Calculated properties

We ran DFT (PBE) on CrMoCN (Pmm2) and found that its near-Fermi-level density of states (DOS, window half-width ≈ 0.4 eV) is 0.450 states/eV per atom. When the (11-20) surface of C2Si (P3m1) (8.8 Å thick film) is calculated with SCAN, the calculated lowest direct band-gap energy E_dir is 0.303 eV. When the (11-20) surface of Al2AsSb (P3m1) (8.4 Å film) is calculated with DFT (PBEsol), the specific surface energy is 0.56 J/m². When the (111) surface of Ag (silver) (18.7 Å thick film) is calculated with PBE+D3, the near-Fermi-level density of states (DOS, window half-width ≈ 0.2 eV) is 0.272 states/eV per atom. We ran DFT (PBE) on Mo-site vanadium (site 1 of 3) in Mo3WSe2Te6 (P3m1) (1 out of 9) (remark: doubtful: it includes the strain energy of another functional's geometry) and found that its substitutional energy is -0.38 eV. When the (100) surface of Ta2AsP (Imm2) (8.4 Å thick film) is calculated with DFT-LDA, the work function φ is 4.97 eV. We ran SevenNet-0 (machine-learned potential) on Nb3TaNa4O12 (Im-3m) and found that its volume per atom is 12.8 Å³ per atom. When Al5P2As3 (R3m) is calculated with DFT (PBE), the direction-averaged hole mass mh (harmonic mean) is 0.305 m_e. When the (11-20) surface of ZnBeO2 (P3m1) (5.9 Å thick film) is calculated with DFT (PBE), the EA is 3.57 eV. We ran PBE+D3 on a slab cut parallel to the (001) plane of AgCl (silver chloride) (≈11 Å thick, Ag → Cu substitution at the outermost Ag sites) and found that its E_vac − E_VBM is 5.11 eV. We ran MACE-MPA-0 (machine-learned potential) on Pd(Cu)^{0} (site 1 of 3) in Sn4Cu3Au4Pd (C2/m) (36-atom supercell, elemental reference states) and found that its ΔEf is -0.68 eV. We ran RPBE on a free-standing 2D crystal of HfTe2 (hafnium ditelluride) (P-3m1) (layer count 1) and found that its work function φ is 4.59 eV.